Computed values

The recoil ejection of Ge from the surface of surface formed when 1.6 O atoms per nm² are added to clean Ge(100) with p(2×2) dimer buckling (out-of-plane outward kick to Ge, surface bonds 3 Ge-Ge and 2 Ge-O, 0.82 Å below the highest atom, 1.28 nm² cell, T 0 K) was studied in r2SCAN molecular dynamics (remark: not checked against measurements), where its estimated outward kinetic energy of the ejected GeO after a recoil of 5.984 eV equals 0.16 eV, its estimated outward kinetic energy of the ejected GeO after a recoil of 6.452 eV equals 0.56 eV, its estimated outward kinetic energy of the ejected GeO after a recoil of 7.777 eV equals 1.59 eV and its estimated outward kinetic energy of the ejected GeO after a recoil of 11.28 eV equals 3.73 eV.